Q: What does r2SCAN give for cadmium incorporated on the aluminum sublattice (site 2 of 2) in rhombohedral aluminum carbide in R-3m, No. 166 (1 in 16)?
A: The lattice constant a is 3.351 Å, the lattice constant c is 25.35 Å, the mean distance from the doped site to its 4 nearest neighbours is 2.313 Å and the change in volume per atom is 2.715 %.

Q: What does PW91 give for the (010) surface of SrCaZn4P4 in C2/m (8.0 Å film)?
A: The ionization energy is 3.79 eV.

Q: What does PBEsol give for germanium incorporated on the phosphorus sublattice in B<sub>2</sub>NP in P3m1, No. 156 (11.1% Ge)?
A: The lattice constant a is 2.870 Å, the lattice constant c is 4.900 Å, the mean distance from the doped site to its 4 nearest neighbours is 1.968 Å and the change in volume per atom is 0.523 %.

Task: estimate the MEAM (force field) result for the (111) face of L12 Pd<sub>3</sub>Fe (11.2 Å film).
Answer: surface energy 1.78 J/m2

Q: What does PW91 give for the (110) face of indium bismuthide (InBi) in F-43m, No. 216 (4.8 Å film)?
A: The ionization energy is 4.29 eV.

Task: estimate the PBE+D3(BJ) result for a sheet of gold(I) bromide (AuBr) in P4<sub>2</sub>/ncm, No. 138 (2 layers).
Answer: cleavage energy 0.31 J/m2

Task: estimate the LAK result for a sheet of platinum diselenide (PtSe<sub>2</sub>).
Answer: ionization energy 6.02 eV

Task: estimate the r2SCAN result for the (001) surface of HfZr2N3 in I4/mmm (6.9 Å film) (remark: doubtful: it includes the strain energy of another functional's geometry).
Answer: surface energy 1.63 J/m2